Computed values

AgK6O2Cl [P4/mmm, no. 123] by HSE06 → E_form -0.97 eV/atom